| Crystal | Space group | System | Functional | Remark | Result |
|---|---|---|---|---|---|
| Zr8Ga4BC3 | R-3m | - | DFT-HSE06 | - | DOS within ~0.4 eV of EF 0.336 states/eV per atom |
| LT-TiPtGe | - | - | HISS | - | calculated band gap 1.73 eV |
| SrTl2O2 | R-3m | - | vdW-DF3-opt1 | - | cell volume per atom 20.4 Å3/atom |
| TiAu2Zn2 | Cmcm | - | BEEF-vdW | - | E_f -0.23 eV/atom |
| Mg5PdAg4 | - | (101) film, about 13 Å thick ({510} on the underlying cubic axes), with Au for the outermost Ag | DFT-r2SCAN | - | DOS within ~0.2 eV of EF 0.299 states/eV per atom |
| ordered Zr0.5Ti0.5GeO4 | Cm | neutral vacancy on the O sublattice (site 2 of 8), supercell of 36 atoms | LC-ωPBE | - | calculated widest gap in the density of states around EF 8.317 eV; calculated energy of the lowest unoccupied state relative to the highest occupied state 8.317 eV |
| Sc4PtPd2Zn | R-3m | Ta dopant on a Sc site (14-fold site), 1-in-16 replacement | DFT-PBEsol | - | energy of substitution 1.86 eV |
| ScTiPd6 | P4/mmm | - | optB88-vdW | doubtful | DOS within ~0.4 eV of EF 0.561 states/eV per atom |